| Formula | Symmetry | Case | Functional | Remark | Result |
|---|---|---|---|---|---|
| an isolated pair of neutral V and Sb atoms | - | lowest electronic state found, spin-unrestricted | scalar-relativistic r2SCAN | spin-contaminated, so the true ground state's may differ | net unpaired electron count at an internuclear distance of 0.3 Å 2; net unpaired electron count at an internuclear distance of 0.4 Å 0.00; net unpaired electron count at an internuclear distance of 2 Å 2; net unpaired electron count at an internuclear distance of 2.2 Å 2; net unpaired electron count at an internuclear distance of 2.4 Å 2 |
| AlIr | Pm-3m | S bound to the Ir vacancy, S next to 8 Al and 1 Ir | RPBE on rescaled r2SCAN geometries | not checked against measurements; the real crystal is probably full of vacancies, unlike this ideal one; the small cell strains the interstitial, raising its energy | interstitial S–vacancy binding energy without zero-point correction (positive = attractive) 3.33 eV; Eb(S–vacancy) for interstitial S (positive = bound, incl. r²SCAN ZPE) 3.37 eV |
| the reaction CH3CH* → CH2CH* + H* on Ni/Si-terminated NiSi(111) | - | - | rev-vdW-DF2 | - | breaking C-H bond distance at the TS 1.47 Å; ν‡ (magnitude of the imaginary frequency, fixed slab) 1175 cm-1; net charge on the adsorbate at the saddle point (Bader partitioning) -1.49 e; change in forward activation energy on including zero-point energy -0.16 eV |
| elementary step cyclo[CH(O)CHCHCHCHCH]* + O* -> cyclo[CCHCH(O)CHCHCH]* + OH* on the Mo(321) surface | - | - | rev-vdW-DF2 | - | breaking C-H bond distance at the TS 1.59 Å; dTS(H-O), forming bond 1.12 Å; ν‡ (magnitude of the imaginary frequency, fixed slab) 747 cm-1; net charge on the adsorbate at the saddle point (Bader partitioning) -2.55 e; change in forward activation energy on including zero-point energy -0.15 eV |
| bare TiN(100) | - | surface Ti atom (bonded to 5 N, and to O of the adsorbate; 0.1 Å below the adsorbate-free surface's top heavy atom; one of 2 alike) beside intact adsorbed CF3COOH, coverage 0.86 per nm² | r2SCAN ΔSCF on r2SCAN+rVV10 geometries | its lab check passed, but had no case like this; its calibration, in a metal, may not carry over; at best metastable, as a reacted form is lower | Ti 2p3/2 core-electron binding energy (CEBE) from EF on a scale anchored to one measured line 454.80 eV |
| bond-switching model of amorphous SiO2 at normal density | - | one CO2 molecule, at one cell's bottleneck, in a ring of 8 Si and 8 O atoms, centred 2.11 Å from the nearest atom of the undisturbed glass, closest contact C to O 2.44 Å | r2SCAN+rVV10 | the glass is a bond-switching model | jump distance 7.0 Å; largest net host-atom displacement for the hop across the barrier 0.1 Å; activation energy for that single hop out of the shallower well (coarser computational settings) 1.11 eV; hopping barrier for that one jump from its deeper minimum, using coarser settings 1.20 eV |
| NbSi2 | P6_222 | unsupported (0001) film with a thickness of 0.88 nm, made, 4 atomic layers, 300 K, current along [10-10] | PBEsol + non-self-consistent spin-orbit coupling on rescaled r2SCAN geometries | not checked against measurements | ballistic conductance per unit width for a Fermi level shift of -0.2 eV 5.74 G₀/nm; ballistic conductance per unit width for a Fermi level shift of -0.1 eV 6.71 G₀/nm; ballistic conductance per unit width for a Fermi level shift of +0.1 eV 6.68 G₀/nm; ballistic conductance per unit width for a Fermi level shift of +0.2 eV 5.65 G₀/nm |
| CoSi2 | Fm-3m | gold atom occupying a silicon lattice site | optB86b-vdW on r2SCAN geometries | not checked against measurements | solution energy of Au relative to bulk Au and bulk Si 2.10 eV |